First-principles data

MgCd2S3 in No. 8, neutral S vacancy (V_S) (site 2 of 6), 36-atom host supercell, chemical potentials taken from the elemental phases / optPBE-vdW (remark: doubtful: it includes the strain energy of another functional's geometry) / defect formation energy: 2.44 eV
Tl5Br3I2 in C2/m, neutral Tl vacancy (next to 4 Br, 2 I and 1 Tl), 30-atom cell, from the pure elements / PBEsol / defect formation energy: 1.62 eV
ScPtPd6 in No. 123, neutral Pt vacancy (V_Pt), 32-atom host supercell, chemical potentials taken from the elemental phases / PET-OMat-S (machine-learned potential) / defect formation energy: 1.20 eV
Mg2Pd in No. 141, neutral Mg vacancy (V_Mg) (6-fold site), 48-atom cell, Mg-rich growth conditions / PBEsol / defect formation energy: 1.71 eV
La2Au4GaSi3 in P-4m2, neutral Au vacancy (site 3 of 3), 30-atom cell, from the pure elements / r2SCAN / defect formation energy: 1.82 eV
GaAl3PAs3 in No. 156, neutral Ga vacancy (V_Ga), 32-atom host supercell, chemical potentials taken from the elemental phases / PBEsol (remark: doubtful) / defect formation energy: 3.40 eV
HfTiMoCu in No. 99, neutral Mo-on-Hf antisite defect (Mo_Hf), 32-atom host supercell, chemical potentials taken from the elemental phases / r2SCAN+SOC (remark: doubtful: it includes the strain energy of another functional's geometry) / defect formation energy: 0.66 eV
SnSiO3 in No. 148, neutral O vacancy (V_O), 30-atom host supercell, chemical potentials taken from the elemental phases / PBEsol / defect formation energy: 5.44 eV
Ca2Ni3ZnSi4 in P-4m2, neutral Si vacancy (site 2 of 3), 30-atom cell, from the pure elements / PBEsol / defect formation energy: 2.34 eV
LaYAuZn in No. 216, neutral La-on-Au antisite defect (La_Au), 32-atom host supercell, chemical potentials taken from the elemental phases / optPBE-vdW / defect formation energy: 2.50 eV
Ba2InGa7 in No. 115, neutral In-on-Ga antisite defect (In_Ga) (site 2 of 5), 30-atom host supercell, chemical potentials taken from the elemental phases / PBEsol / defect formation energy: 0.19 eV
Mn5Si in No. 189, neutral Mn vacancy (V_Mn) (next to 10 Mn and 2 Si), 36-atom cell, Mn-rich growth conditions / HSE06 (remark: doubtful: it includes the strain energy of another functional's geometry) / defect formation energy: 0.44 eV
Ga4TeSeS2, neutral Ga vacancy (V_Ga) (next to 1 Ga, 2 S and 1 Te) in a sheet, 32-atom host supercell, chemical potentials taken from the elemental phases / PBEsol / defect formation energy: 2.04 eV
La4YLuO9 in No. 8, neutral O self-interstitial (O_i), 30-atom host supercell, chemical potentials taken from the elemental phases / HSE06 / defect formation energy: 0.87 eV
Sr4Zn in I4/mmm, neutral O interstitial, 25-atom cell, Zn-rich / r2SCAN / defect formation energy: -5.47 eV
KGaSb4 in Pnma, neutral Sb vacancy (site 3 of 4), 48-atom cell, from the pure elements / WC (remark: doubtful: it includes the strain energy of another functional's geometry) / defect formation energy: 1.40 eV
Pb4Cd3SnSe8 in Pm, neutral Sn interstitial, 32-atom cell, from the pure elements / TPSS (remark: doubtful: it includes the strain energy of another functional's geometry) / defect formation energy: 1.83 eV
Sr2AgSn5 in No. 107, neutral Sn vacancy (V_Sn) (8-fold site), 32-atom host supercell, chemical potentials taken from the elemental phases / PET-OMat-S (machine-learned potential) / defect formation energy: 0.82 eV
CaLa9Y2 in No. 123, neutral Ca self-interstitial (Ca_i), 24-atom host supercell, chemical potentials taken from the elemental phases / HSE06 (remark: doubtful: it includes the strain energy of another functional's geometry) / defect formation energy: 1.11 eV
CdHg2S2Se in C2, neutral Cu interstitial, 24-atom cell, from the pure elements / LDA (remark: doubtful: it includes the strain energy of another functional's geometry) / defect formation energy: 0.84 eV
Mg5Pd4In4 in No. 2, neutral Mg-on-In antisite defect (Mg_In), 26-atom host supercell, chemical potentials taken from the elemental phases / MS-B86bl (remark: doubtful: it includes the strain energy of another functional's geometry) / defect formation energy: -0.33 eV
WInO4 in No. 65, neutral In-on-W antisite defect (In_W), 24-atom host supercell, chemical potentials taken from the elemental phases / PBEsol / defect formation energy: 0.92 eV
Sc3Te4 in No. 55, neutral Te vacancy (V_Te) (4-fold site), 28-atom cell, Sc-rich growth conditions / HSE06 (remark: doubtful: it includes the strain energy of another functional's geometry) / defect formation energy: 1.46 eV
Sc3CoAl5 in Amm2, neutral Sc-on-Al antisite (6-fold site), 36-atom cell, from the pure elements / r2SCAN / defect formation energy: 0.95 eV
V3Fe3Al2 in No. 160, neutral Fe vacancy (Vac_Fe) (site 3 of 3), 32-atom host supercell, chemical potentials taken from the elemental phases / r2SCAN+rVV10 (remark: doubtful: it includes the strain energy of another functional's geometry) / defect formation energy: 2.58 eV
Pd7Te in No. 225, neutral Te vacancy (V_Te), 32-atom cell, Te-rich growth conditions / HSE06 (remark: doubtful: it includes the strain energy of another functional's geometry) / defect formation energy: 3.31 eV
TaV3Te8 in P-6m2, neutral V interstitial, 36-atom cell, from the pure elements / MACE-MPA-0 (machine-learned potential) (remark: doubtful: it includes the strain energy of another functional's geometry) / defect formation energy: 0.51 eV
Sr6IrRh in Amm2, neutral Sr vacancy (site 4 of 4), 24-atom cell, from the pure elements / r2SCAN+D3(BJ) / defect formation energy: 1.43 eV
W3RhB3 in No. 63, neutral W-on-Rh antisite defect (W_Rh), 42-atom host supercell, chemical potentials taken from the elemental phases / PET-OMAD-S (machine-learned potential) / defect formation energy: 1.42 eV
La4Pt3Au in Pmm2, neutral La vacancy (next to 2 Au and 5 Pt), 32-atom cell, from the pure elements / r2SCAN+SOC (remark: doubtful: it includes the strain energy of another functional's geometry) / defect formation energy: 3.40 eV
perovskite LaZrNO2, neutral N self-interstitial (N_i), 40-atom host supercell, chemical potentials taken from the elemental phases / SevenNet-0+D3(BJ) (machine-learned potential) / defect formation energy: 0.76 eV
W3MoS6Se2 in P-6m2, neutral Se vacancy, 36-atom cell, from the pure elements / PET-OMat-S (machine-learned potential) (remark: doubtful: it includes the strain energy of another functional's geometry) / defect formation energy: 2.53 eV